First-principles data

orthorhombic LaRh(010) covered by tetragonal Pt2Si(100) by r²SCAN+rVV10 -> work of separation W_sep 2.70 J/m2, minimum atom–atom distance between film and substrate 2.61 Å, Φ(Pt2Si) − Φ(LaRh) 2.44 eV
fcc Cu(111) covered by full-Heusler Co2MnSn(111) by r²SCAN+rVV10 -> work of separation W_sep 3.37 J/m2, minimum atom–atom distance between film and substrate 2.31 Å, Φ(Co2MnSn) − Φ(Cu) -0.832 eV
tetragonal Ga2AsP(112) [zincblende (110)] covered by hexagonal Hf(0001) by r²SCAN+rVV10 (remark: this method failed a lab check: work of separation) -> work of separation W_sep 2.86 J/m2
body-centered cubic W(110) covered by hexagonal Be(0001) by r²SCAN+rVV10 -> work of separation W_sep 4.83 J/m2, minimum atom–atom distance between film and substrate 2.30 Å, Φ(Be) − Φ(W) 0.473 eV
orthorhombic PtO2(110) covered by hexagonal TiB2(10-12) by r²SCAN+rVV10 (remark: this method failed a lab check: work of separation) -> work of separation W_sep 5.20 J/m2
hexagonal GaN(0001)A covered by trigonal HfSe2(0001) by r²SCAN+rVV10 -> work of separation W_sep 0.853 J/m2, minimum atom–atom distance between film and substrate 1.88 Å, interface dipole (ID) 0.800 eV
P4/mmm NbIr(100) on P63/mmc Ru(0001), fit 3 by r²SCAN+rVV10 -> work of separation W_sep 4.76 J/m2, minimum atom–atom distance between film and substrate 2.48 Å, Φ(NbIr) − Φ(Ru) -0.526 eV
tetragonal Pb2ZrTiO6(110) [perovskite (100)] covered by body-centered cubic Ta(110) by r²SCAN+rVV10 (remark: this method failed a lab check: work of separation) -> work of separation W_sep 2.28 J/m2